- ZrNiIr (space group Imma): HSE06 density of states within about 0.4 eV of the Fermi energy 0.675 states/eV per atom
- Zr3TiTe12 (space group Cm): HSE06+D3(BJ) density of states within about 0.4 eV of the Fermi energy 0.215 states/eV per atom
- Ga2AlN2P (space group P63mc): PBEsol density of states within about 0.4 eV of the Fermi energy 0.057 states/eV per atom, isotropic shear modulus μ (Hill approximation) 70.64 GPa, VRH Young's modulus 180.6 GPa, stiffness matrix element C11 229.4 GPa, stiffness matrix element C12 90.25 GPa, stiffness matrix element C13 76.15 GPa
- B2 RuAl (space group Pm-3m), Zr_Al, site fraction 1/16: LAK density of states within about 0.4 eV of the Fermi energy 0.719 states/eV per atom
- PdNi3Ga3Al (space group R3): HSE06 density of states within about 0.4 eV of the Fermi energy 0.261 states/eV per atom
- LaTa4O12 (space group Im-3m), V_O (q = 0), 34-atom host supercell: r2SCAN+D3(BJ)-ATM density of states within about 0.4 eV of the Fermi energy 0.000 states/eV per atom
- Ag9In4 (space group P-43m), neutral Ag-on-In antisite (9-fold site), 52-atom cell: SOGGA density of states within about 0.4 eV of the Fermi energy 0.201 states/eV per atom
- YFeCo3B (space group P6/mmm): r2SCAN density of states within about 0.4 eV of the Fermi energy 0.689 states/eV per atom, spin polarization around the Fermi energy -47.42 %, maximum atom-resolved spin moment 2.928 μB [expt.: ordered moment = 1.9 μB (for Fe, 300 K, 2c site, neutron diffraction)]
- A15 V3Ge, Nb_Ge, site fraction 1/8: TM density of states within about 0.4 eV of the Fermi energy 1.124 states/eV per atom
- ScCoCuSn (space group F-43m), V_Cu (q = 0), 32-atom host supercell: r2SCAN (remark: doubtful: the cells may differ in a second way, such as a distortion that only some of them made, so their differences needn't come from the stated change) density of states within about 0.4 eV of the Fermi energy 0.498 states/eV per atom
- Ti5Ge3 (space group P6_3/mcm), W_Ti (8-fold site), site fraction 1/20: PBEsol density of states within about 0.4 eV of the Fermi energy 0.746 states/eV per atom
- ZrTa2Ir9 (space group P4/mmm), V_Ir (q = 0) (site 4 of 4), 24-atom host supercell: AM05 density of states within about 0.4 eV of the Fermi energy 0.622 states/eV per atom
- NbNiAs (space group Pnma): HSE06 density of states within about 0.4 eV of the Fermi energy 0.234 states/eV per atom
- BaAg2Al2 (space group I4/mmm), neutral Ba vacancy, 25-atom cell: LDA density of states within about 0.4 eV of the Fermi energy 0.548 states/eV per atom
- NiAs-type PdTe, Ru_Pd, site fraction 1/16: AM05 density of states within about 0.4 eV of the Fermi energy 0.571 states/eV per atom
- BaInGe (space group P3m1), V_In (q = 0), 27-atom host supercell: PBEsol density of states within about 0.4 eV of the Fermi energy 0.424 states/eV per atom
- PdNiZn5 (space group P4/mmm), neutral Ni-on-Zn antisite (14-fold site), 28-atom cell: HSE06 density of states within about 0.4 eV of the Fermi energy 0.295 states/eV per atom
- Y2Pt3ZnGa4 (space group P-4m2), Zn_Y (q = 0), 30-atom host supercell: PBEsol density of states within about 0.4 eV of the Fermi energy 0.478 states/eV per atom
- PdNiIn4 (space group Fmmm): r2SCAN+rVV10 density of states within about 0.4 eV of the Fermi energy 0.427 states/eV per atom
- SrCaCuGe2Si (space group Fmmm), Ge_i (q = 0), 24-atom host supercell: r2SCAN+D3(BJ) density of states within about 0.4 eV of the Fermi energy 0.248 states/eV per atom
- La3Y3ScSe8 (space group R-3m), neutral Sc-on-La antisite, 30-atom cell: WC density of states within about 0.4 eV of the Fermi energy 0.545 states/eV per atom
- fluorite-type PtSn2, Ta_Sn, site fraction 1/16: TM density of states within about 0.4 eV of the Fermi energy 0.392 states/eV per atom
- Mg20NiRh15Bi4 (space group I4mm): r2SCAN density of states within about 0.4 eV of the Fermi energy 0.454 states/eV per atom
- InSb-IV (space group Cmcm), Ir_In (site 1 of 2), site fraction 1/12: HSEsol density of states within about 0.4 eV of the Fermi energy 0.349 states/eV per atom
- Hf3TiCr2Si4 (space group Amm2): HSE06 density of states within about 0.4 eV of the Fermi energy 0.306 states/eV per atom
- Zr3PtCu2Al3 (space group P31m), neutral Pt-on-Al antisite, 27-atom cell: HSE06 density of states within about 0.4 eV of the Fermi energy 0.509 states/eV per atom
- Cs2LaRuO6 (space group I4/mmm): N12 density of states within about 0.4 eV of the Fermi energy 0.582 states/eV per atom
- Zr2AlC (space group R-3m): TM density of states within about 0.4 eV of the Fermi energy 0.398 states/eV per atom
- MgNi2In (space group P4/mmm): r2SCAN+rVV10 density of states within about 0.4 eV of the Fermi energy 0.539 states/eV per atom
- Fe3Al (space group P4/mmm), Mo_Fe (next to 4 Al and 10 Fe), site fraction 1/24: PBEsol density of states within about 0.4 eV of the Fermi energy 1.124 states/eV per atom, spin polarization around the Fermi energy 6.61 %, M_tot per cell 31.93 μB, maximum atom-resolved spin moment 2.163 μB
- Ru2CoNi (space group P-6m2), Ni_Ru (q = 0), 36-atom host supercell: PBEsol density of states within about 0.4 eV of the Fermi energy 1.270 states/eV per atom, spin polarization around the Fermi energy 6.11 %, maximum atom-resolved spin moment 1.134 μB
- Li5Cu (space group Amm2): r2SCAN+SOC density of states within about 0.4 eV of the Fermi energy 0.377 states/eV per atom